Simulation summary

PBEsol predicts that La substituting for Y (site 3 of 3) in Y5ScN6 [C2/m] (1 in 15) has a substitution energy E_sub of 1.57 eV. HSE06 gives C replacing P in Sr4PSe2 [P2_1/m] (1-in-4 replacement) a substitution energy E_sub of 4.55 eV. r²SCAN+SOC predicts that N replacing As (next to 4 In) in ordered In0.6Ga0.4As0.4Sb0.6 [R3m] (1-in-8 replacement) (remark: doubtful: it includes the strain energy of another functional's geometry) has a substitution energy E_sub of 1.91 eV. HSE06 gives Cd replacing Au (site 2 of 5) in TiAu9 [C2/m] (1-in-27 replacement) (remark: doubtful: it includes the strain energy of another functional's geometry) a substitution energy E_sub of -0.54 eV. r2SCAN predicts that La substituting for Y (15-fold site) in Y5AgZn2 [Fmmm] (1 in 20) has a substitution energy E_sub of 0.25 eV. SevenNet-0 (machine-learned potential) gives O replacing N in Sr3NBi [P6_3/mmc] (1-in-6 replacement) a substitution energy E_sub of -3.73 eV. HSE06 predicts that Pb substituting for Sb (next to 2 Se and 4 Te) in Ge2Sb2SeTe4 [Cm] (1 in 8) (remark: doubtful: it includes the strain energy of another functional's geometry) has a substitution energy E_sub of -0.45 eV. PBEsol gives Al substituting for Co (8-fold site) in Co5Si3 [P63/mcm] (1 in 20) a substitution energy E_sub of 0.48 eV. BEEF-vdW predicts that Zn substituting for Al in Mg4Pt5Al [P4/mmm] (1 in 4) (remark: doubtful: it includes the strain energy of another functional's geometry) has a substitution energy E_sub of 1.01 eV. r2SCAN gives Pt substituting for Ru in Sc4RuAg [P4/mmm] (1 in 4) a substitution energy E_sub of -1.03 eV. MACE-MPA-0 (machine-learned potential) predicts that As replacing Ge (site 2 of 2) in ordered Ba0.5Ca0.5RhGe [P4mm] (1-in-8 replacement) (remark: doubtful: it relaxed to a cell whose proportions differ from the given one's by over 8%) has a substitution energy E_sub of -0.32 eV. r2SCAN gives Te substituting for S in stannite Cu2HgGeS4 [I-42m] (1 in 16) a substitution energy E_sub of 0.88 eV. PBEsol gives F substituting for O (site 2 of 3) in CsTaP2O8 [C2/m] (1 in 24) a substitution energy E_sub of 0.92 eV. PBEsol gives O replacing C in TaMo4CN4 [P3m1] (1-in-4 replacement) a substitution energy E_sub of -0.41 eV. SOGGA gives a substitutional Cr dopant in bcc tantalum metal (1-in-32 replacement) a substitution energy E_sub of 0.40 eV. vdW-DF-C09 gives Pb replacing In in SrInB2O6 [R-3] (1-in-4 replacement) (remark: doubtful: it includes the strain energy of another functional's geometry) a substitution energy E_sub of 0.80 eV. LDA predicts that Cd replacing Mn in CsMnF4 [P4/n] (1-in-4 replacement) (remark: doubtful: it includes the strain energy of another functional's geometry) has a substitution energy E_sub of 2.02 eV. rVV10 predicts that Co replacing Al in Cu3AlTe4 [P-43m] (1-in-4 replacement) (remark: doubtful: it includes the strain energy of another functional's geometry) has a substitution energy E_sub of 0.94 eV. rMS-RPBEl predicts that Te substituting for Se (site 4 of 4) in W3MoSe8 [P-6m2] (1 in 24) (remark: doubtful: it includes the strain energy of another functional's geometry) has a substitution energy E_sub of 0.65 eV. r²SCAN+rVV10 predicts that Ga replacing Al (10-fold site) in tau4-FeAl3Si2 [Pbcn] (1-in-12 replacement) (remark: doubtful: it includes the strain energy of another functional's geometry) has a substitution energy E_sub of 0.26 eV. rev-vdW-DF2 gives Ga replacing Ti in ordered PbZr0.5Ti0.5O3 [R3m] (1-in-4 replacement) (remark: doubtful: it includes the strain energy of another functional's geometry) a substitution energy E_sub of 5.88 eV. PET-OMAD-S (machine-learned potential) predicts that Ga substituting for Zn in Au3Zn [P-6m2] (1 in 9) has a substitution energy E_sub of 0.09 eV. PET-OMAD-S (machine-learned potential) predicts that Al replacing As in Ta4C2SbAs [P-6m2] (1-in-4 replacement) has a substitution energy E_sub of 1.39 eV. WC gives Pd substituting for Co in TaCoAl5 [P4/mmm] (1 in 4) (remark: doubtful: it includes the strain energy of another functional's geometry) a substitution energy E_sub of 0.05 eV.